Calculated properties

Formula & Space group & Case & Functional & Result \\
\hline
rhombohedral Cd$_3$Hg$_2$Te$_5$ & R3m & ε$_{biax}$ = -1% in the (11$\bar{2}$0) plane & BLYP+D3(BJ) & average volume per atom 35 Å3/atom \\
Zr3HfSe2Te6 & P2/m & -2.4% biaxial strain in the (010) plane & r2SCAN+rVV10 & a-axis length 9.264 angstrom; b lattice parameter 3.974 angstrom; length of lattice vector c 9.386 angstrom; crystallographic density D$_x$ 6.612 g/cm3; average nearest-neighbor distance ⟨d$_{NN}$⟩ 2.789 angstrom; shortest bond length from Te to its first coordination sphere 2.842 angstrom \\